Simulation summary

| Formula | Space group | Theory | Calculated energy gap [eV] |
|---|---|---|---|
| IrLaGeSi | Cmcm | HSE06 | 0.00 |
| MoP5O15 | P21/m | HSE06 | 1.03 |
| TaSn6OF15 | Cc | HSE06 | 4.77 |
| Sc2FeRu2Rh3B2 | Pbam | r2SCAN | 0.00 |